Calculated properties

Calculations on holes in delafossite CuYO₂ (space group R-3m) with r2SCAN+SOC yield a Seebeck coefficient (1e+18 cm⁻³ doping, 900 K) of 890 μV K⁻¹, a Seebeck coefficient (1e+19 cm⁻³ doping, 900 K) of 692 μV K⁻¹, a Seebeck coefficient (1e+20 cm⁻³ doping, 900 K) of 494 μV K⁻¹ and a Seebeck coefficient (1e+21 cm⁻³ doping, 900 K) of 295 μV K⁻¹.
With HSE06+SOC, we obtain for holes in Ag2TeSe (space group Cm) a Seebeck coefficient (1e+18 cm⁻³ doping, 900 K) of -26 μV K⁻¹, a Seebeck coefficient (1e+19 cm⁻³ doping, 900 K) of -26 μV K⁻¹, a Seebeck coefficient (1e+20 cm⁻³ doping, 900 K) of -23 μV K⁻¹ and a Seebeck coefficient (1e+21 cm⁻³ doping, 900 K) of 23 μV K⁻¹.
With r2SCAN+SOC, we obtain for holes in tetragonal VErO₄ (space group I4₁/amd) a Seebeck coefficient (1e+18 cm⁻³ doping, 900 K) of 872 μV K⁻¹, a Seebeck coefficient (1e+19 cm⁻³ doping, 900 K) of 674 μV K⁻¹, a Seebeck coefficient (1e+20 cm⁻³ doping, 900 K) of 476 μV K⁻¹ and a Seebeck coefficient (1e+21 cm⁻³ doping, 900 K) of 281 μV K⁻¹.
With HSE06+SOC, we obtain for n-type carriers in wolframite-type WMgO₄ a Seebeck coefficient (1e+18 cm⁻³ doping, 900 K) of -796 μV K⁻¹, a Seebeck coefficient (1e+19 cm⁻³ doping, 900 K) of -598 μV K⁻¹, a Seebeck coefficient (1e+20 cm⁻³ doping, 900 K) of -401 μV K⁻¹ and a Seebeck coefficient (1e+21 cm⁻³ doping, 900 K) of -212 μV K⁻¹.